Computed values

Formula	Symmetry	Theory	Result
Y2Ni2Ag	Cmmm	r2SCAN meta-GGA	ΔE_f -0.4 eV atom⁻¹
Pb2Tb2O7	Fd-3m	r2SCAN meta-GGA	electron DOS effective mass 0.32 m_e; effective conduction band density of states (300 K) 4.6e+18 per cm³; energy of the next conduction band above the lowest one 2.13 eV; effective mass of holes 2.3 m_e; effective hole mass for density of states calculations 5.6 m_e; valence-band effective DOS at 300 K 3.4e+20 per cm³